Computed values

Task: estimate the PBEsol result for a neutral v_{S} center in vaesite (NiS₂) (calculated in a cell of 24 atoms).
Answer: density of states N(E) averaged over approximately E_F ± 0.4 eV 0.697 states/eV per atom, spin polarisation in the vicinity of the Fermi level -2.88 %, total magnetic moment per cell 0.598 Bohr magnetons and largest local spin magnetic moment μ_spin 0.403 Bohr magnetons

Q: What does LAK give for W substituting for Ta in TiTaAl6 [P4/mmm] (1 in 4)?
A: The density of states N(E) averaged over approximately E_F ± 0.4 eV is 0.257 states/eV per atom.

Task: estimate the PBEsol result for LaRu₃Ge₂ [P6/mmm, no. 191].
Answer: density of states N(E) averaged over approximately E_F ± 0.4 eV 0.908 states/eV per atom

Q: What does rev-vdW-DF2 give for a Sb_{Nb} center in NbMoS₂Se₂ [P6̄m2, no. 187] (1 of 4 replaced) (remark: doubtful)?
A: The density of states N(E) averaged over approximately E_F ± 0.4 eV is 0.274 states/eV per atom.

Task: estimate the PBEsol result for A15 Nb₃Ge (remark: doubtful).
Answer: density of states N(E) averaged over approximately E_F ± 0.4 eV 1.009 states/eV per atom

Task: estimate the PBE result for a Ga_{Al} center in beta-NiAl (1 of 16 replaced).
Answer: density of states N(E) averaged over approximately E_F ± 0.4 eV 0.444 states/eV per atom

Task: estimate the LDA result for Nb₃CN₂ [R32, no. 155].
Answer: density of states N(E) averaged over approximately E_F ± 0.4 eV 0.394 states/eV per atom

Q: What does optB88-vdW give for a sheet of WMoTe3S (remark: doubtful)?
A: The density of states N(E) averaged over approximately E_F ± 0.4 eV is 0.272 states/eV per atom.

Q: What does PBE give for a sheet of SnGeTe4?
A: The density of states N(E) averaged over approximately E_F ± 0.4 eV is 0.687 states/eV per atom.

Q: What does LDA give for a Se_{As} center in Y₂AsBr₃ [P4/mmm, no. 123] (1 of 4 replaced)?
A: The density of states N(E) averaged over approximately E_F ± 0.4 eV is 0.208 states/eV per atom.

Task: estimate the r²SCAN result for a neutral v_{Ge} center (next to 3 Si and 1 Sn) in SnGeSi [P3m1, no. 156] (calculated in a cell of 24 atoms).
Answer: density of states N(E) averaged over approximately E_F ± 0.4 eV 0.261 states/eV per atom

Task: estimate the PBE+D3(BJ) result for an As_{S} center (site 2 of 3) in TaPtS₃Se [P3m1, no. 156] (1 of 12 replaced).
Answer: density of states N(E) averaged over approximately E_F ± 0.4 eV 0.379 states/eV per atom

Q: What does PBEsol give for HfNb₂MnP₂ [Pmn2₁, no. 31]?
A: The density of states N(E) averaged over approximately E_F ± 0.4 eV is 0.601 states/eV per atom, the spin polarisation in the vicinity of the Fermi level is 1.71 % and the largest local spin magnetic moment μ_spin is 1.882 Bohr magnetons.

Q: What does rev-vdW-DF2 give for As substituting for S in TaMoSSe3 [P3m1] (1 in 4)?
A: The density of states N(E) averaged over approximately E_F ± 0.4 eV is 0.467 states/eV per atom.

Q: What does PBEsol give for a Ge_{Al} center (site 3 of 3) in ZrAl₃ [C2/m, no. 12] (1 of 24 replaced)?
A: The density of states N(E) averaged over approximately E_F ± 0.4 eV is 0.272 states/eV per atom.

Q: What does rVV10 give for PtMo₃Te₈ [Pmm2, no. 25]?
A: The density of states N(E) averaged over approximately E_F ± 0.4 eV is 0.395 states/eV per atom.

Task: estimate the LDA result for a Bi_{Sn} center (next to 2 C) in SnSi₂CGe₂ [Cm, no. 8] (25% Bi substitution).
Answer: density of states N(E) averaged over approximately E_F ± 0.4 eV 0.206 states/eV per atom

Task: estimate the PBE result for an Au_{Mn} center in rock-salt MnO [Fm3̄m, no. 225] (1 of 16 replaced) (remark: not the ground state).
Answer: density of states N(E) averaged over approximately E_F ± 0.4 eV 0.334 states/eV per atom, spin polarisation in the vicinity of the Fermi level 26.27 %, total magnetic moment per cell 71.66 Bohr magnetons and largest local spin magnetic moment μ_spin 4.458 Bohr magnetons

Task: estimate the vdW-DF2 result for TaSnSe4 [P-3m1].
Answer: density of states N(E) averaged over approximately E_F ± 0.4 eV 0.459 states/eV per atom

Q: What does PBE give for TaNbCN [P3m1, no. 156]?
A: The density of states N(E) averaged over approximately E_F ± 0.4 eV is 0.558 states/eV per atom.

Task: estimate the r2SCAN+rVV10 result for a neutral Bi vacancy in BiCu [P63/mmc] (32-atom cell) (remark: doubtful).
Answer: density of states N(E) averaged over approximately E_F ± 0.4 eV 0.377 states/eV per atom

Q: What does MS2 give for a neutral Nbᵢ center in NbWTe₄ [P6̄m2, no. 187] (calculated in a cell of 24 atoms)?
A: The density of states N(E) averaged over approximately E_F ± 0.4 eV is 0.440 states/eV per atom.

Task: estimate the PBE result for B1 NbC (remark: doubtful).
Answer: density of states N(E) averaged over approximately E_F ± 0.4 eV 0.387 states/eV per atom

Q: What does PBE give for an As_{S} center (next to 2 Mo and 1 Re) in MoReS₂Te₂ [Imm2, no. 44] (1 of 8 replaced)?
A: The density of states N(E) averaged over approximately E_F ± 0.4 eV is 0.461 states/eV per atom.